## LaCo₉Si₄ (100) [I4/mcm]
r2SCAN results
work function φ: 3.6 eV